Calculated properties

| Crystal | Symmetry | Theory | Remark | Heat of formation [eV atom⁻¹] | experiment |
|---|---|---|---|---|---|
| LaNiGe2 | R-3m | LDA | - | -0.66 | - |
| Ti3Mo2Al | P4/mmm, no. 123 | PBEsol | - | -0.24 | - |
| Al3P2As | P-4m2 | PBEsol | - | -0.52 | - |
| BeHg2ZnTe4 | Pmm2, no. 25 | MACE-MPA-0 (machine-learned potential) | - | -0.27 | - |
| Hf3Ni2Cu | P4/mmm, no. 123 | HSE06 | - | -0.24 | - |
| Be4ZnCd3Se8 | P1, no. 1 | OFR2 | doubtful: it includes the strain energy of another functional's geometry | -0.76 | - |
| NaSr2InI4Br2 | P1, no. 1 | PBEsol+D3 | doubtful: it includes the strain energy of another functional's geometry | -1.71 | - |
| Cu2GeCl6 | R-3, no. 148 | r²SCAN+D3(BJ) | - | -0.81 | - |
| BaHfN2 | I-42d | LDA | doubtful: it includes the strain energy of another functional's geometry | -1.57 | - |
| Be4CdSSe4 | Imm2, no. 44 | r²SCAN+D3(BJ) | doubtful: it includes the strain energy of another functional's geometry | -0.90 | - |
| MgRhZn | P-62m, no. 189 | BLYP | - | -0.47 | - |
| HfTaC2 | P4/mmm, no. 123 | PET-OMAD-S (machine-learned potential) | - | -0.89 | - |
| AuSn2In | I4/mmm, no. 139 | PET-OMAD-S (machine-learned potential) | doubtful: it relaxed to a cell whose proportions differ from the given one's by over 8% | 0.01 | - |
| Cd2SnSiBi4 | I-4 | rSCAN | doubtful: it includes the strain energy of another functional's geometry | 0.13 | - |
| SnCu | Cmcm | LDA | - | 0.07 | - |
| silicon ditelluride | Ibam, no. 72 | PET-OMat-S+D3(BJ) (machine-learned potential) | - | 0.02 | - |
| HfZrTiN2 | R3m | r2SCAN | - | -1.60 | - |
| Cu2InGaSe3S | Cm | PET-OMat-S (machine-learned potential) | - | -0.47 | - |
| NbV3Ni4 | I4mm, no. 107 | PBEsol | - | -0.15 | - |
| MgMn2P2 | P-3m1, no. 164 | PBEsol | - | -0.47 | - |
| LiLu2NbO6 | R3 | r²SCAN+D3(BJ)-ATM | doubtful: it includes the strain energy of another functional's geometry | -3.32 | - |
| ScAl3O6 | P-6m2, no. 187 | SevenNet-l3i5 (machine-learned potential) | - | -2.86 | - |
| TaWRu4Pt2 | I4/mmm, no. 139 | r2SCAN | - | -0.35 | - |
| Mg3Sc4Ir | P4/mmm, no. 123 | PBEsol | - | -0.28 | - |
| AlYO3 | R-3, no. 148 | PBEsol | - | -3.30 | AlYO3 (perovskite, Pnma): formation enthalpy = -1813.4 kJ/mol (298 K) |
| Zr4S5Te3 | P3m1, no. 156 | optB88-vdW | doubtful: it includes the strain energy of another functional's geometry | -1.43 | - |
| Ag2CuSbS4 | I-42m | MS-B86bl | - | -0.03 | - |
| LaNi2Si | R-3m, no. 166 | PBEsol | - | -0.68 | - |
| HfPtPdZn | I-4m2 | PET-OMAD-S (machine-learned potential) | - | -0.81 | - |
| OsSi4As4 | P1, no. 1 | r2SCAN | - | -0.20 | - |
| YSeF | P4/nmm | r2SCAN | - | -2.71 | - |
| LaScPd2Ga2 | P-3m1, no. 164 | r2SCAN | - | -0.91 | - |